DFT results

When tetragonal La2PAs (No. 123) is calculated with DFT (PBEsol) (remark: without LO-TO splitting), the highest zone-center phonon is 190 cm-1. When KLiCu2Br4 (I222) is calculated with PET-MAD-S 1.6 (machine-learned potential) (remark: without LO-TO splitting), the highest zone-center phonon is 308 cm-1. We ran rVV10 on orthorhombic TaTe5 (No. 63) (remark: without LO-TO splitting) and found that its highest zone-center phonon is 187 cm-1. We ran MACE-MPA-0 (machine-learned potential) on cubic TiMnPtAl (No. 216) (remark: without LO-TO splitting) and found that its highest zone-center phonon is 295 cm-1.